Calculated properties

monoclinic thallium copper tin bromide Tl$_{2}$Cu$_{2}$SnBr$_{6}$ (C2/m)
functional: r2SCAN+rVV10
distance to the next valence band: 0.15 eV

C7H14BiNO2S2 (P21)
functional: r2SCAN+rVV10
distance to the next valence band: 0.00 eV

triclinic C$_{24}$H$_{28}$N$_{4}$O$_{4}$ (P$\bar{1}$)
functional: r2SCAN+rVV10
distance to the next valence band: 0.46 eV

monoclinic PtSiP (P2$_{1}$)
functional: r2SCAN
distance to the next valence band: 0.00 eV

tetragonal CuPSe$_{3}$ (P4$_{2}$/mnm)
functional: r2SCAN
distance to the next valence band: 0.00 eV

monoclinic Ba$_{2}$SiTe$_{2}$Se$_{2}$ (P2$_{1}$/m)
functional: r2SCAN+rVV10
distance to the next valence band: 0.31 eV

Ca2YNbO6 (C2/m)
functional: r2SCAN
distance to the next valence band: 0.01 eV

MgGa4O7 (C2/c)
functional: r2SCAN
distance to the next valence band: 0.02 eV

orthorhombic Na$_{5}$Br$_{4}$Cl (Immm)
functional: r2SCAN+rVV10
distance to the next valence band: 0.03 eV

monoclinic SrBaSiSe$_{4}$ (P2$_{1}$/m)
functional: r2SCAN+rVV10
distance to the next valence band: 0.09 eV

trigonal sodium barium terbium bromide NaBaTbBr$_{6}$ (P$\bar{3}$1c)
functional: r2SCAN+rVV10
distance to the next valence band: 0.00 eV

RbInH2 (Cmcm)
functional: r2SCAN
distance to the next valence band: 1.61 eV

CaInBr3 (Cmcm)
functional: r2SCAN+rVV10
distance to the next valence band: 0.41 eV

orthorhombic sodium cadmium scandium fluoride NaCd$_{2}$ScF$_{8}$ (Cmmm)
functional: r2SCAN
distance to the next valence band: 0.14 eV

trigonal YPbIO$_{6}$ (P$\bar{3}$1c)
functional: r2SCAN
distance to the next valence band: 0.91 eV

orthorhombic C$_{6}$H$_{7}$BrN$_{2}$O$_{2}$ (Fdd2)
functional: r2SCAN+rVV10
distance to the next valence band: 0.00 eV